Calculated properties

With HSE06, we obtain for Pb4CdS3Se2 (space group R3m) (remark: without LO-TO splitting) a highest zone-center phonon frequency of 238 cm-1.